Calculated properties

[binary-encounter-Bethe (BEB) theory on Hartree-Fock orbitals with an ωB97M-V threshold] gaseous HfH3Cl, name: chlorotrihydridohafnium (remark: not checked against measurements; Hartree-Fock's electronic state may differ from DFT's): maximum total ionisation cross section by electron impact = 8.83 Å², peak position of the electron-impact ionization cross section = 65 eV
[binary-encounter-Bethe (BEB) theory on Hartree-Fock orbitals with an ωB97M-V threshold] gaseous BOF2, name: difluorooxoboron (remark: not checked against measurements): maximum total ionisation cross section by electron impact = 4.31 Å², peak position of the electron-impact ionization cross section = 120 eV
[binary-encounter-Bethe (BEB) theory on Hartree-Fock orbitals with an ωB97M-V threshold] gaseous SnH2Me, name: dihydrido(methyl)tin (remark: not checked against measurements): maximum total ionisation cross section by electron impact = 8.20 Å², peak position of the electron-impact ionization cross section = 58 eV
[binary-encounter-Bethe (BEB) theory on Hartree-Fock orbitals with an ωB97M-V threshold] gaseous OsMe2, name: dimethylosmium (remark: not checked against measurements; Hartree-Fock's electronic state may differ from DFT's): maximum total ionisation cross section by electron impact = 12.5 Å², peak position of the electron-impact ionization cross section = 70 eV
[binary-encounter-Bethe (BEB) theory on Hartree-Fock orbitals with an ωB97M-V threshold] gaseous GeF(NH2)3, name: triaminofluorogermane (remark: not checked against measurements): maximum total ionisation cross section by electron impact = 11.4 Å², peak position of the electron-impact ionization cross section = 84 eV
[binary-encounter-Bethe (BEB) theory on Hartree-Fock orbitals with an ωB97M-V threshold] gaseous LaBr2, name: lanthanum dibromide (remark: not checked against measurements; Hartree-Fock's electronic state may differ from DFT's): maximum total ionisation cross section by electron impact = 14.5 Å², peak position of the electron-impact ionization cross section = 56 eV
[binary-encounter-Bethe (BEB) theory on Hartree-Fock orbitals with an ωB97M-V threshold] gaseous Ru(chd)(CO)3, name: tricarbonyl(1,3-cyclohexadiene)ruthenium (remark: not checked against measurements; Hartree-Fock's electronic state may differ from DFT's): maximum total ionisation cross section by electron impact = 25.7 Å², peak position of the electron-impact ionization cross section = 84 eV
[binary-encounter-Bethe (BEB) theory on Hartree-Fock orbitals with an ωB97M-V threshold] gaseous CoOCl, name: chlorooxocobalt (remark: not checked against measurements; its ionization threshold is unsure; Hartree-Fock's electronic state may differ from DFT's): maximum total ionisation cross section by electron impact = 7.10 Å², peak position of the electron-impact ionization cross section = 86 eV